We ran r2SCAN on SmRh3 (Pm-3m) and found that its volume is 16.7 Å³ per atom. We ran r2SCAN on CaZnTi2O6 (R3) and found that its bulk modulus is 162 GPa. We ran r²SCAN+rVV10 on Mg2Al2Po5 (P-3m1) and found that its bulk modulus is 30 GPa. When ScFeB4 (Pbam) is calculated with r2SCAN, the volume is 8.6 Å³ per atom. When AgAsTeO6 (P-31c) is calculated with r2SCAN, the magnetic moment is 0.00 μB per atom. We ran r2SCAN on the (110) surface of NaTl3Se4 (P4/mcc) and found that its surface energy is 0.17 J/m². When the (010) face of BaSr7Ta16O48 (Cm) is calculated with r2SCAN (remark: may be polar), the surface energy is 1.72 J/m². We ran HSE06 on PbVTeO6 (P-31c) and found that its computed least direct gap is 2.85 eV. When ScSbSe3 (P21/m) is calculated with r²SCAN+rVV10, the shear modulus is 15 GPa and the Young's modulus is 38 GPa. We ran r2SCAN on Zr3Ta2C5 (R-3m) and found that its elongation of the equilibrium shape is 1, its flatness of the equilibrium shape is 1, its share of the equilibrium shape on its main form of face is 100 %, its mean surface energy of the equilibrium shape is 1.631 J/m², its formation energy of a 5 nm particle is -0.732 eV per atom and its sphericity of the equilibrium shape is 0.81. When CaCo2B6 (Immm) is calculated with r2SCAN, the density is 4.69 g/cm³, the energy above competing phases is 49 meV/atom, the cohesive energy is 5.76 eV/atom and the states at Fermi level is 0.20 per eV per atom. We ran r²SCAN+rVV10 on Ba4As3 (I-43d) and found that its shear modulus is 15 GPa and its Young's modulus is 39 GPa.